Calculated properties

Calculations on cubic Ba4Fe3GeO12 [No. 204] with PBE yield a density of 6.42 g/cm³, a cohesive energy of 5.12 eV/atom and a states at Fermi level of 0.10 per eV per atom.